Crystal  Case  Functional  Remark  Result
hydroxylated monoclinic ZrO2 (-111) facet with 4.5 μ-OH groups per nm²  surface Zr atom (bonded to 6 O, and to O of the adsorbate; 1.3 Å below the adsorbate-free surface's top heavy atom) beside intact adsorbed MeSO3H, coverage 0.75 per nm²  r2SCAN ΔSCF on r2SCAN+rVV10 geometries  its lab check passed, but had no case like this; at best metastable, as a reacted form is lower; a bond of the surface opens; less sure for a transition metal in a compound  binding energy offset of the zirconium 3d5/2 photoemission peak from the substrate's own peak 0.38 eV; initial-state Zr 3d5/2 chemical shift referenced to the substrate signal 0.32 eV; core-hole screening contribution to the Zr 3d5/2 BE shift relative to the substrate signal 0.06 eV
SiO2 (amorphous, dried, strained and exposed Si, free OH: 1.4/nm²)  Zr atom (bonded to 4 N, and to O of the surface) of intact adsorbed Zr(NMe2)4, coverage 0.69 per nm²  HSE06 ΔSCF on r2SCAN+rVV10 geometries  not checked against measurements; one small patch, and a learned potential made the glass; the surface is metastable, as it has a lower form; less sure for a transition metal in a compound  Zr 3d5/2 BE shift from Zr bonded to 4 N in gaseous Zr(NMe2)4 1.99 eV
clean Al(111)  Zr atom (bonded to 3 N and 5 C, and to Al of the surface) of intact adsorbed ZrCp(NMe2)3, coverage 0.91 per nm²  r2SCAN ΔSCF on r2SCAN+rVV10 geometries  not checked against measurements; partly dissociated, with a bond stretched by over 18%; less sure for a transition metal in a compound  core-level Zr 3d5/2 binding-energy shift (relative to Zr bonded to 3 N and 5 C in gaseous ZrCp(NMe2)3, after adding the adsorbate-free surface's work function) -0.65 eV; initial-state part of the Zr 3d5/2 shift (relative to Zr bonded to 3 N and 5 C in gaseous ZrCp(NMe2)3, after adding the adsorbate-free surface's work function) 2.13 eV; final-state (screening) part of the Zr 3d5/2 shift (relative to Zr bonded to 3 N and 5 C in gaseous ZrCp(NMe2)3, after adding the adsorbate-free surface's work function) -2.78 eV